DFT results

Task: estimate the r²SCAN+rVV10 with HSE06 band edges result for the HfC(100) (Fm-3m)/Ba₃As₁₄(010) (P2₁/c) interface, coincidence cell 2 (remark: this method failed a lab check: a barrier's change between two metals on one substrate).
Answer: φ_Bn 0.686 eV and φ_Bp 1.07 eV